DFT results

With r2SCAN on HSE06 geometries, we obtain for the Nb–S complex (Nb<sub>Hf</sub>–S<sub>O</sub>) in monoclinic hafnium dioxide (space group P2<sub>1</sub>/c) (charge 0, spin 1/2, on the O site with 3 Hf at a mean 2.08 Å, about C1 symmetry, nucleus: O with 1 Nb at 2.11 Å and 3 Hf at 2.15 to 2.24 Å, 2.11 Å from the atom with the most spin, the higher in isotropic coupling's size of 2 such) a nuclear quadrupole coupling constant of ¹⁷O of 0.82 MHz and a ∫(ρ↑ − ρ↓) dV over the atom's Voronoi cell of 0.048 electrons.